Simulation summary

- near-interface V_Ge at pseudomorphic Ge on the (001) face of Si, 8.0 Å from interface 1 into the Ge, bonded to 4 Ge atoms: hybrid DFT (HSE06) (remark: one site in one model; this method missed its lab check) isotropic Ge-73 hyperfine coupling constant of the atom with the largest spin density, charge state -1 -217.1 MHz